| crystal | case | theory | remark | result |
|---|---|---|---|---|
| amorphous HfO2 with 6.7×10¹⁴ OH/cm² | reaction [C4H9S]* + ZrCp(NMe2)3 → NMe2* + [C4H9S]Zr(C5H5)(NMe2)2 (ZrCp(NMe2)3 = (cyclopentadienyl)tris(dimethylamido)zirconium) at a full inhibitor layer of butanethiol (bound by BuSH + OH* → C4H9S* + H2O; 3.3 per nm²), less one molecule per cell,, 1.19 nm² cell | HSE06-D3(BJ)//r²SCAN+rVV10 | not checked against measurements; one patch of a glass that a learned potential made | reaction energy from the separated reactants to the separated products 1.39 eV |
| amorphous MoO3, OH coverage 4.1 nm⁻² (native MoOx model) | reaction Ru(EtCp)2 → C14H17Ru* + H* (by C-H scission; Ru(EtCp)2 = bis(ethylcyclopentadienyl)ruthenium) at a full inhibitor layer of butanethiol (bound by BuSH + OH* → C4H9S* + H2O; 4.1 per nm²), 1.46 nm² cell | r²SCAN+rVV10 | not checked against measurements; a surface atom is drawn up, over an unknown barrier; one patch of a glass that a learned potential made | reaction energy from the separated reactants to the adsorbed products 0.59 eV |
| amorphous WO3 with 4.1 OH per nm² (a model of tungsten's native oxide), carrying the product of MoO2(acac)2 → MoO2(acac)* + acac* | reaction MoO2(acac)* + H2 → (MoO2(acac)·H2)* (with its H-H bond parted), 1.46 nm² cell | HSE06-D3(BJ)//r²SCAN+rVV10 | not checked against measurements; one patch of a glass that a learned potential made; other bonds change too; the path was followed in a higher electronic state; the precursor's own reaction is doubtful | reaction energy from the separated reactants to the adsorbed products -0.86 eV |
| amorphous SiO2 with 4.1×10¹⁴ OH/cm² | reaction O-[C4H12NSi]* + Mo(NMe2)4 → O-Mo(NMe2)3* + [C4H12NSi]NMe2 (Mo(NMe2)4 = tetrakis(dimethylamido)molybdenum) at a full inhibitor layer of bis(dimethylamino)dimethylsilane (bound by SiMe2(NMe2)2 + H* → SiC4H12N* + C2H7N; 2.1 per nm²), 1.45 nm² cell | HSE06-D3(BJ)//r²SCAN+rVV10 | not checked against measurements; one patch of a glass that a learned potential made; the slab has a lower form | reaction energy from the separated reactants to the separated products 0.40 eV |